DFT results

| Formula | Space group | System | Theory | Remark | Result |
|---|---|---|---|---|---|
| α-gallium nitride | - | chromium interstitial defect (Cr_i) | DD-RSH-CAM | - | dNN(Cr–N) at q = +3 2.01 Å; dNN(Cr–N) at q = +2 2.02 Å; dNN(Cr–N) at q = +1 2.06 Å |
| bare tetragonal W2N(001), of the β-Mo2N type | - | (dimethylamino)trimethylsilane adsorbed, 1.46 nm² cell | RPBE//r2SCAN+rVV10 | not checked against measurements; its electronic state is in doubt; the slab has a lower form | adsorption energy for molecular (undissociated) adsorption, negative if favourable 0.45 eV |
| a shorted capacitor of tetragonal (P4mm) PbZr0.5Ti0.5O3 (001) between Pt(001) electrodes | - | 17 cation planes thick, ending in (Zr,Ti)O2, ordered alloy, fcc Pt strained to fit the film, abrupt single-domain model | LDA on r2SCAN+rVV10 geometries | the same calculation in r2SCAN+rVV10 missed its lab check; includes any change in the interface's bonding | change in the interfacial barrier EC − EF on ferroelectric switching (P away from minus toward the electrode) 0.41 eV |
| gas-phase ion-pair formation e⁻ + guan → CH3CHNC(N(CH3)2)NCH(CH3)2⁺ + CH3⁻ + e⁻ | - | parent molecule: the neutral radical of the N,N'-diisopropyl-2-dimethylamidoguanidinato ligand | PBE0-D3(BJ)//ωB97X-D3(BJ) | not checked against measurements | thermochemical threshold at 0 K 8.17 eV |
| 2,2,6,6-tetramethyl-3,5-heptanedione (enol) adsorbed on α-cristobalite SiO2(101) with 2.4 OSiMe3 and 2.4 OH per nm² | - | coverage 0.61 per nm², intact | RPBE-D3//r2SCAN+rVV10 | not checked against measurements; one of several forms of this termination | energy of adsorption, negative when adsorption is favorable -0.70 eV |
| aqueous hydrolysis of the Si-N bond of Si(NH2)3-N(SiH3)2 (Si3N4 cluster model) assisted by ethylenediamine (EDA) | - | 3 further explicit waters, etchant at 1 mol/L, associative path | PBE0-D3(BJ)/SMD//B3LYP-D4 | this method missed its lab check | Gibbs free energy of association of the separated reactants into the reactant complex at 25 °C 12.9 kJ mol⁻¹; free energy of TS1 (Si–O formation with H transfer) relative to the isolated reactants at 25 °C 58.3 kJ mol⁻¹; relative Gibbs energy of intermediate 1 (adduct, 25 °C, separated reactants = 0) 50.8 kJ mol⁻¹; relative free energy of the second transition structure (H transfer) at 25 °C, with the sum of the isolated reactants set to zero 60.8 kJ mol⁻¹; free energy of intermediate 2 (an adduct) with respect to the isolated reactants at 25 °C 3.4 kJ mol⁻¹; free energy of the third transition state (Si-N bond breaking) with respect to the isolated reactants at 25 °C 69.4 kJ mol⁻¹ |
| the reactant complex of the gas-phase insertion TiCpCl3 + SiH2 → Ti(SiH2Cl)CpCl2 | - | singlet | ωB97X-D3(BJ) | - | Ti–Cl distance (bond broken in the reaction) 2.43 Å; MBO of the Ti–Cl bond that breaks in the reaction 0.63; d(Ti–Si) for the bond formed by the reaction 3.05 Å; Ti–Si Mayer BO (bond made in the reaction) 0.31; d(Si–Cl) for the bond formed by the reaction 2.24 Å; Si–Cl Mayer BO (bond made in the reaction) 0.71 |
| Pca2₁ Hf0.5Zr0.5O2 with 6.25% Ti on the cation sites | - | (111) film at -2% biaxial strain, one quasi-random Hf15Zr15Ti2O64 cell | r2SCAN+rVV10 | - | volume per cation site 32.41 Å³; mean polar off-site displacement of the anion sublattice from fluorite 0.302 Å; (σxx + σyy)/2 with z along the plane normal, tensile positive -8.6 GPa |
| amorphous HfO2 with a surface OH density of 6.7 nm⁻² | - | N atom (bonded to N, and to Hf of the surface) of intact adsorbed N2O, coverage 0.84 per nm² | r2SCAN ΔSCF on r2SCAN+rVV10 geometries | not checked against measurements; one small patch, and a learned potential made the glass | N 1s XPS shift, initial-state part (ref. N bonded to N in N2O gas) 0.29 eV |
| a-WO3 surface (4.1 OH nm⁻²) representing the native oxide of tungsten | - | reaction butanal → C4H7O* + H* (as an enolate), 1.46 nm² cell | rev-vdW-DF2//r2SCAN+rVV10 | not checked against measurements; one patch of a glass that a learned potential made | energy of the adsorbed products relative to the separated reactants -0.19 eV |
| Cu2O(100) with a bridging OH density of 5.6 nm⁻², as a model of the native oxide on Cu | - | reaction C4H12NOSi* + H2O → C4H13NOSi + OH* at a full inhibitor layer of bis(dimethylamino)dimethylsilane (bound by SiMe2(NMe2)2 + H* → SiC4H12N* + C2H7N; 1.4 per nm²), 1.43 nm² cell | HSE06-D3(BJ)//r2SCAN+rVV10 | r2SCAN+rVV10 missed its lab check on layers' densities and losses; the saddle may be that of another motion | barrier height measured from the adsorbed state 1.88 eV; ETS − E(separated reactants) 1.34 eV |
| Y/W co-substituted Pca2₁ ZrO2 (Y on 12.5% of cation sites, W on 6.25% of cation sites) | - | stress-free, one quasi-random Zr26Y4W2O64 cell | GGA-PBEsol | not checked against measurements | VRH bulk modulus 182 GPa; G_VRH 91 GPa |
| Si(100)-(2×1), with one OH and one H on each dimer, and every OH on the same side of the row | - | C atom (in C6H19N3Sn; bonded to 3 H and N; one of 6 alike) of reacted Sn(NMe2)4 (split into C6H19N3Sn (with H from the slab, on Si) and C2H6N (on Si)), coverage 0.85 per nm² | PBEsol ΔSCF on r2SCAN+rVV10 geometries | not checked against measurements; other products may be lower | C 1s XPS peak shift in binding energy, referenced to the C site bonded to 3 H and N in the gas-phase TDMASn precursor -0.51 eV |
| polar orthorhombic (Pca21) Hf0.5Zr0.5O2 with Si on 6.25% of the cation sites | - | clamped to the polar phase's (001) plane at +2% biaxial strain, in its own lowest orientation, one quasi-random Hf15Zr15Si2O64 cell | HSE06 on r2SCAN+rVV10 geometries | not checked against measurements | calculated energy band gap (counting any defect levels) 5.69 eV |
| amorphous InGaZnO4 cooled from the melt at 270 K/ps | - | Zn atom (with a share of the trapped electrons; neighbours O at 1.91, 1.94 and 2.07 Å; nearest metal In at 2.66 Å; 1.99 Å from the defect) at an O vacancy holding one H (charge -1; as H on metal; the missing O was bonded to 1 In and 3 Zn; nearest metals In at 1.6 Å, In at 1.8 Å, Zn at 2.0 Å, Zn at 3.6 Å and In at 3.9 Å) | LAK on r2SCAN geometries | such values missed their lab check; a learned potential made the glass; metals trap two of the electrons, and in HSE06 such forms are almost never as stable as charge +1; includes a lasting rearrangement of the glass; the sign means little, as η is near 1 | ⁶⁷Zn C_Q -15.9 MHz; asymmetry ηQ of the quadrupole coupling tensor 0.96 |
| amorphous In-Ga-Zn oxide (In:Ga:Zn = 3:1:1) | - | In atom (bonded to 5 O and 1 H; to 6 O without the defect; 1.93 Å from the defect) at an O vacancy holding two H (charge 0; as two H on metals; the missing O was bonded to 2 In and 2 Zn; nearest metals Zn at 1.9 Å, In at 2.2 Å, Zn at 2.5 Å, In at 2.5 Å and Zn at 3.0 Å) | r²SCAN | such values missed their lab check, which had only other elements; a learned potential made the glass | quadrupole coupling constant C_Q of ¹¹⁵In -136 MHz; asymmetry ηQ of the quadrupole coupling tensor 0.69 |
| bare monoclinic ZrO2(-111) | - | N atom (in C3H10NSi; bonded to H and Si, and to 2 Zr of the surface) of reacted SiMe3(NHSiMe3) (split into C3H9Si (on O) and C3H10NSi (on Zr)), coverage 0.75 per nm² | r2SCAN+rVV10 | other products may be lower | bonded N–H distance 1.02 Å; bonded N–Si distance 1.76 Å; min. N-Zr bond length (to surface) 2.33 Å; longest N–Zr bond length to the surface 2.48 Å; vertical position with respect to the top non-H surface atom prior to adsorption 0.6 Å |
| aqueous-phase silicon–nitrogen bond scission by OH⁻ in silicon oxynitride modeled as the Si(OSiH3)3-NHSiH3 cluster | - | 3 further explicit waters, etchant at 1 mol/L, associative path | ωB97M-V/SMD//B3LYP-D4 | this method missed its lab check | electronic energy change on forming the reactant complex from the isolated reactants -35.0 kJ mol⁻¹; electronic energy of the first transition state (Si-O bond formation) relative to the separated reactants -41.4 kJ mol⁻¹; electronic energy of INT1 (adduct) relative to the isolated reactants -97.8 kJ mol⁻¹; relative electronic energy of TS2 (H transfer, separated reactants as zero) -46.7 kJ mol⁻¹; ΔEel(separated reactants → adduct IM2) -59.8 kJ mol⁻¹; ΔE‡_elec (separated reactants → TS3, Si–N bond rupture with H transfer) -53.1 kJ mol⁻¹ |
| activated complex for nitrogen diffusion into the (110) face of molybdenum | - | the most weakly bound atom of an adsorbed layer of 10.7 N atoms/nm² (6 per cell), with the others left on the surface, between its most stable site up to 2.15 Å deep and that 2.15 to 4.3 Å deep | rev-vdW-DF2 | - | height of the nitrogen atom over the uppermost atoms of the pristine surface -2.62 Å; shortest N–Mo distance 1.95 Å; shortest distance from this nitrogen atom to another nitrogen atom of the layer 4.18 Å; partial charge on N from Bader analysis -1.34 e |
| Cu | Fm-3m | Mg on Cu's site next to a vacancy of Cu, in the lowest form on its migration path | r²SCAN | the same calculation in PBEsol missed its lab check | minimum principal component of the elastic dipole tensor (positive = expansive) -0.6 eV; middle principal value of the elastic dipole tensor Pij (positive = expands the crystal) 2.2 eV; largest principal value of the elastic dipole tensor (positive for lattice expansion) 3.3 eV |
| thermal ALD of Rh on Rh(111) from RhF6, then (CH3)2NNH2 | - | doses: 10 Pa for 2 s then 100 Pa for 10 s, with 5 s purges | a mean-field microkinetic model on RPBE//rev-vdW-DF2 (worse than guessing on published processes) | this model missed its lab check; saturation is unsure, as dense layers rebuild the surface; etching; that may be false, as this functional puts deposition too far uphill; etching may be this functional's error | net Rh loading per cycle at T = 400 °C -1.3 atoms/nm² |
| Sc_Al–Sc_Al complex at the 180° (11-20) DW in wurtzite-phase AlN | - | the armchair inversion boundary, charge 0, defect at (0.333, 0.667, 0) and (-0.333, 0.333, -0.5) of the non-polar parent's cell, one defect per 107 Å² of wall, wall moving held flat | HSE06 on r2SCAN+rVV10 geometries | not checked against measurements | overall barrier to wall passage through the defect, lower-barrier direction 2.134 eV; highest overall energy barrier for domain-wall motion past the defect in the harder direction 2.151 eV; pristine-wall migration barrier for the same area of wall 2.017 eV |
| surface dissociation step CNH2* + * → CNH* + H* on Co/Si-terminated CoSi(100) | - | - | harmonic transition-state theory on rev-vdW-DF2 | this method missed its lab check on barriers | log10 kf(200 °C) in s⁻¹ 7.0; log10 kf(300 °C) in s⁻¹ 8.1; log10 kf(400 °C) in s⁻¹ 8.9; common logarithm of the rate constant of the back reaction in s⁻¹ per site, at 300 °C and unit coverages 3.7 |
| titanium nitride | Fm-3m | free-standing (100) nanofilm (thickness 0.85 nm), 4 atomic layers | PBEsol on rescaled r2SCAN geometries | not checked against measurements | excess energy with respect to bulk at 0 K 0.214 eV atom⁻¹; surface excess energy based on nominal area at 0 K 1.55 J m-2 |